First-principles data

Q: What does r2SCAN+rVV10 give for K₂MoO₂S₂ (potassium dithiomolybdate) [C2/c, no. 15]?
A: The valence-band-edge weight projected onto oxygen p orbitals is 2 %.

Q: What does DFT (PBE) give for zircon-type cerium(IV) silicate?
A: The density is 4.94 g/cm^3, the energy relative to competing phases is 31 meV per atom and the cohesive energy is 6.65 eV per atom.

Task: estimate the DFT (PBE) result for YHg₂ [P6/mmm, no. 191].
Answer: bulk modulus K 64 GPa

Q: What does DFT (r2SCAN) give for UNi₂P₂ [I4/mmm, no. 139]?
A: The average volume per atom is 14.3 Å3/atom.